First-principles data

Calculations on cubic Sr₂Au₆Sn [Fm3̄m] with TPSS yield a density of states within about 0.2 eV of the Fermi energy of 0.361 states/eV per atom.

Calculations on rhombohedral ScCo₂Ga₄ [R3̄m] (on the lattice of ScIr2Ga4) with DFT-PBEsol yield a density of states within about 0.2 eV of the Fermi energy of 0.663 states/eV per atom, a Voigt–Reuss–Hill shear modulus of 31.14 GPa, a Young's modulus E in the Hill approximation of 82.40 GPa, a C11 of 128.1 GPa, a C12 of 65.20 GPa and a C13 of 44.84 GPa.

Calculations on trigonal MoSiO₂ [P3m1] (at 2 GPa) with rev-vdW-DF2 yield a density of states within about 0.2 eV of the Fermi energy of 0.317 states/eV per atom and a mean Fermi speed of 5.657 10⁵ m/s.

Calculations on tetragonal W₂Pt₃ [I4/mmm] with DFT-r2SCAN yield a density of states within about 0.2 eV of the Fermi energy of 0.727 states/eV per atom.

Calculations on cubic LaPd₄Ag [F4̄3m] with DFT-HSE06 yield a density of states within about 0.2 eV of the Fermi energy of 0.689 states/eV per atom.

With DFT-PBEsol, we obtain for monoclinic MnFe₃Co₂ [Pm] (remark: doubtful) a density of states within about 0.2 eV of the Fermi energy of 1.154 states/eV per atom.

Calculations on Ce2Ru2Al2C [C2/m] (-1% uniaxial strain along [100]) with DFT-PBEsol yield a density of states within about 0.2 eV of the Fermi energy of 1.758 states/eV per atom, an electron spin polarization in an energy window around E_F of 46.40 %, a maximum site-projected spin moment of 0.365 Bohr magnetons, an E_strained − E_unstrained of 0.268 meV per atom and a uniaxial normal stress (compression negative) of -0.629 GPa.

Calculations on tetragonal Fe₂CrCSn [P4/mmm] with DFT-PBEsol yield a density of states within about 0.2 eV of the Fermi energy of 0.907 states/eV per atom, an electron spin polarization in an energy window around E_F of -9.37 %, a Voigt–Reuss–Hill shear modulus of 111.1 GPa, a Young's modulus E in the Hill approximation of 280.3 GPa, a C11 of 361.3 GPa and a C12 of 67.07 GPa.

With LAK, we obtain for B2 PdAl (+1.6% biaxial strain in the (001) plane, other dimensions held) a density of states within about 0.2 eV of the Fermi energy of 0.315 states/eV per atom, a mean Fermi speed of 10.76 10⁵ m/s, an E_strained − E_unstrained of 6.631 meV per atom and an avg. in-plane stress (+ = tension) of 4.427 GPa.

With MS-B86bl, we obtain for tetragonal TiCoCu [I4mm] (at 7.5 GPa) a density of states within about 0.2 eV of the Fermi energy of 0.601 states/eV per atom, a mean Fermi speed of 2.687 10⁵ m/s, an electron spin polarization in an energy window around E_F of -45.59 % and a maximum site-projected spin moment of 0.939 Bohr magnetons.

With DFT-r2SCAN, we obtain for cubic Y₂Zr₆SO [Fm3̄m] a density of states within about 0.2 eV of the Fermi energy of 0.595 states/eV per atom.

Calculations on Nb3FeCu [Fmmm] (-2.25% biaxial strain in the (001) plane, other dimensions held) with DFT-PBEsol yield a density of states within about 0.2 eV of the Fermi energy of 1.069 states/eV per atom, an E_strained − E_unstrained of 18.20 meV per atom and an avg. in-plane stress (+ = tension) of -8.833 GPa.

Calculations on rhombohedral Mg₂Sc₂Pt₃ [R3̄m] (+1.5% biaxial strain in the (0001) plane) with DFT-PBEsol yield a density of states within about 0.2 eV of the Fermi energy of 0.550 states/eV per atom, an E_strained − E_unstrained of 5.199 meV per atom and an avg. in-plane stress (+ = tension) of 3.018 GPa.

With PBEsol+SOC, we obtain for tetragonal Lu₂CuO₄ [I4/mmm] (on the lattice of La2CuO4) a density of states within about 0.2 eV of the Fermi energy of 0.109 states/eV per atom.

With DFT-r2SCAN, we obtain for cubic CmPt₂ [Fd3̄m] (at 3 GPa) a density of states within about 0.2 eV of the Fermi energy of 0.386 states/eV per atom, an electron spin polarization in an energy window around E_F of 20.04 % and a maximum site-projected spin moment of 6.871 Bohr magnetons.

Calculations on rhombohedral RuNi₃Ti₃Al [R3m] with DFT-PBEsol yield a density of states within about 0.2 eV of the Fermi energy of 0.915 states/eV per atom.

Calculations on hexagonal SrAuAs [P6̄m2] (+2.4% biaxial strain in the (0001) plane, other dimensions held) with DFT-r2SCAN yield a density of states within about 0.2 eV of the Fermi energy of 0.034 states/eV per atom, an E_strained − E_unstrained of 17.01 meV per atom and an avg. in-plane stress (+ = tension) of 4.377 GPa.

With DFT-HSE06, we obtain for NiPd2Sn4 [Cm] a density of states within about 0.2 eV of the Fermi energy of 0.296 states/eV per atom.

Calculations on cubic PdGa [Pm3̄m] with DFT (LDA) yield a density of states within about 0.2 eV of the Fermi energy of 0.323 states/eV per atom, a mean Fermi speed of 8.942 10⁵ m/s, a Voigt–Reuss–Hill shear modulus of 30.68 GPa, a Young's modulus E in the Hill approximation of 86.98 GPa, a C11 of 195.3 GPa and a C12 of 165.9 GPa.

With DFT-r2SCAN, we obtain for trigonal InGaNSb [P3m1] a density of states within about 0.2 eV of the Fermi energy of 0.276 states/eV per atom.

Calculations on tetragonal AuCu₃ [I4/mmm] with DFT-r2SCAN yield a density of states within about 0.2 eV of the Fermi energy of 0.275 states/eV per atom and a mean Fermi speed of 10.87 10⁵ m/s.

Calculations on monoclinic Nb₃VN₅ [Cm] with DFT-PBEsol yield a density of states within about 0.2 eV of the Fermi energy of 0.328 states/eV per atom.

With DFT-PBEsol, we obtain for CaTeSe2 [P4mm] (remark: doubtful: the k-mesh, or the interpolation on it, may be too coarse) a density of states within about 0.2 eV of the Fermi energy of 0.032 states/eV per atom.

Calculations on CeSi [Pnma] (-1.6% uniaxial strain along [010]) with PBEsol+SOC yield a density of states within about 0.2 eV of the Fermi energy of 3.303 states/eV per atom, a maximum site-projected spin moment of 0.363 Bohr magnetons and a largest orbital moment magnitude on any atom of 0.284 Bohr magnetons.